[r²SCAN+rVV10//rev-vdW-DF2] reaction Ti(N(CH3)2)2(C2H5)Cl* + H* → Ti(N(CH3)2)2Cl* + C2H6* on Al-terminated Al3Ti(110) (remark: the same calculation in rev-vdW-DF2 missed its lab check): activation barrier from reactants adsorbed at infinite separation = 0.63 eV
[transition-state theory on r²SCAN+rVV10] amorphous Al2O3 with 7.2 OH per nm², reaction CH3S* + H2 → MeSH + H* at a full inhibitor layer of methanethiol (bound by MeSH + OH* → CH3S* + H2O; 4.5 per nm²), 1.11 nm² cell, gas at 10 Pa (remark: this method missed its lab check on layers' densities and losses; one patch of a glass that a learned potential made; the slab has a lower form): Arrhenius activation energy of the reaction from the adsorbed state at 250 °C = 1.50 eV, base-10 logarithm of the Arrhenius A factor for reaction from the adsorbed precursor state in s⁻¹ at 250 °C = 10.4, log10 of the first-order rate constant for reaction of the adsorbed species, in s⁻¹, at 250 °C = -4.1, common logarithm of the rate coefficient for the reverse process (per second) at 250 °C = 4.3, Arrhenius activation energy of the gaseous product's desorption step, 250 °C = 0.53 eV, log10(ν_des / s⁻¹) of the gaseous product at 250 °C = 15.8
[hybrid DFT (HSE06)] anatase TiO2 (I41/amd), interstitial Cl, in the lowest form on its migration path (remark: a rival form or path lies close; not checked against measurements): relaxation volume in charge state -1 with the Fermi level at the valence band maximum = 17.3 Å3, trace of the relaxation volume tensor for q = -1, E_F at the CBM = 17.5 Å3
[RPBE//rev-vdW-DF2] reaction Al(C2H5)3(g) + Co(CO)3(NO)(g) → CoAl(s) + 3 C2H4(g) + 3 CO(g) + 3/2 H2(g) + NO(g) (remark: this method missed its lab check, putting depositions too far uphill): ΔE_rxn (electronic) = 4.72 eV, reaction free energy ΔG(T = 200 °C, p_i = 1 bar for each gas) = 0.04 eV, reaction free energy ΔG(T = 300 °C, p_i = 1 bar for each gas) = -0.81 eV, reaction free energy ΔG(T = 400 °C, p_i = 1 bar for each gas) = -1.65 eV
[ωB97X-D3(BJ)] gaseous TeO2Br⁺, singlet, rearranged, cation of: bromodioxotellurium: zero-point energy = 0.181 eV
[r²SCAN + T-matrix and Boltzmann transport] α-gallia, Sb-for-Ga substitution (Sb(Ga)), charge +2, no free-carrier scattering, 1e20 defects/cm³, averaged over directions (remark: this method missed its lab check on dopants that give free carriers; the defect's scattering is probably a little low): relative lowering of the 300 K lattice thermal conductivity = 6.6 %, added lattice thermal resistivity Δ(1/κ_L) at room temperature = 4.3 m K/kW
[DFT (r2SCAN)] 4H-SiC (P63mc), B on C's site next to a vacancy of C, in its lowest form at each charge (remark: not checked against measurements): lowest principal value of the force dipole tensor at defect charge q = 0 (positive when it dilates the crystal) = -2.4 eV, P_2 (q = 0), elastic dipole tensor eigenvalue with P_1 ≤ P_2 ≤ P_3 (positive for expansion) = 3.1 eV, P_1 in the 0 charge state (elastic dipole principal values ordered P_1 ≥ P_2 ≥ P_3, positive for dilatation of the crystal) = 14.8 eV
[RPBE + defect scattering theory] cubic scandium trialuminide (#221), N in an interstitial position (N(i)) (remark: not checked against measurements): specific residual resistivity (dilute limit) = 17.5 μΩ cm per at.%